Crystal & Symmetry & Case & Theory & Formation energy [eV per atom] & experimental value \\
\hline
GeS & P6$_3$mc & - & r2SCAN & -0.20 & GeS (orthorhombic, Pnma): formation enthalpy = -0.358 eV/atom \\
GeSi$_2$Te$_5$ & P2$_1$/c & - & r2SCAN+rVV10 & -0.06 & - \\
NbSc$_2$LaS$_6$ & C2/m & - & r2SCAN+rVV10 & -2.02 & - \\
Mo$_2$SiO$_5$ & C2/m & no spin & r2SCAN & -2.22 & - \\
Pd$_7$Ni$_2$Te & P$\bar{3}$ & - & PBEsol & -0.08 & - \\
ZnAl2Si2 & P3 & - & r2SCAN & 0.07 & - \\
In$_2$GeS$_5$ & Fddd & - & r2SCAN+rVV10 & -0.62 & - \\
PrH$_3$ & Pnnm & - & r2SCAN & -0.61 & - \\
TaCo3B2 & R-3m & - & r2SCAN & -0.40 & - \\
BaInAlSi & Cmcm & - & r2SCAN & -0.41 & - \\
Fe2Se3 & Imm2 & - & r2SCAN & -0.31 & - \\
CuBiBaF$_7$ & P$\bar{1}$ & - & r2SCAN & -2.84 & - \\
Ni2ZrO4 & P4/mmm & - & r2SCAN+U & -2.03 & - \\
SnHf$_2$O$_6$ & P2$_1$/c & - & r2SCAN+rVV10 & -3.19 & - \\
Ca3Cu8O11 & Ama2 & - & r2SCAN+U+rVV10 & -1.44 & - \\
CoMn$_3$P$_3$ & Cmc2$_1$ & - & r2SCAN+rVV10 & -0.59 & - \\
Lu2MoFe3 & R-3m & - & PBEsol & -0.09 & - \\
AuCuAgNaS$_2$ & P2/m & - & r2SCAN & -0.47 & - \\
MoAl$_2$O$_5$ & P$\bar{1}$ & - & r2SCAN & -2.80 & - \\
Al$_2$GaCo & C2/m & - & r2SCAN & -0.31 & - \\
InAgS$_2$ & R$\bar{3}$m & - & r2SCAN & -0.53 & - \\
TiBiSiO$_5$ & C2/c & - & r2SCAN+U+rVV10 & -2.61 & - \\
BaNiInO4 & Cc & - & r2SCAN+U & -1.90 & - \\
InAuMgSe$_2$ & P$\bar{3}$m1 & - & r2SCAN+rVV10 & -0.81 & - \\
GeIrO3 & P-1 & - & r2SCAN & -1.27 & - \\
Sn$_2$ZrSe$_6$ & C2/m & - & r2SCAN+rVV10 & -0.78 & - \\
Co4Si3 & P21 & - & r2SCAN & -0.37 & - \\
Fe2Co2B & Cmcm & - & r2SCAN & -0.12 & - \\
Cr6Ga3CN2 & P6322 & - & r2SCAN & -0.34 & - \\
MnBiO$_3$ & P6$_3$cm & - & r2SCAN+rVV10 & -1.67 & - \\
YF$_3$ & P2$_1$/m & no spin & r2SCAN+rVV10 & -4.45 & YF3 (Pnma): formation enthalpy = -1770.8 kJ/mol \\
HfSbSiSe$_6$ & P$\bar{1}$ & - & r2SCAN+rVV10 & -0.70 & - \\